First-principles data

compound; symmetry; functional; compression modulus [GPa]; experimental value
Fe8AuAl; No. 123; DFT-r2SCAN; 163; -
Na6CrO4(O2)2; No. 14; DFT-r2SCAN; 35; -
TiRe3N6; P63/mcm; DFT-r2SCAN; 235; -
Al2Cr3O12; R-3; DFT-r2SCAN; 33; -
YScSi; I4/mmm; DFT-PBEsol; 78; -
CsCuThTe3; No. 63; DFT-r2SCAN; 23; -
Sc2Mg7Sn; No. 123; DFT-r2SCAN; 46; -
K3Fe2Co10As36; No. 147; DFT-PBEsol; 125; -
fcc La; Fm-3m; DFT-r2SCAN; 23; bulk modulus = 24.8 GPa (fcc)
SrCa2GeS4; No. 8; DFT-r2SCAN; 49; -
In2Rh2O7; No. 227; DFT-r2SCAN; 215; -
Nb4O5; No. 137; r2SCAN+rVV10; 252; -
AgPd7S8; P2/m; DFT-r2SCAN; 120; -
K2NaSrCaY3Mn4O16; No. 2; DFT-r2SCAN; 118; -
AgSbSeS; No. 62; r2SCAN+D4; 36; -
Er2Au; No. 62; DFT-r2SCAN; 73; -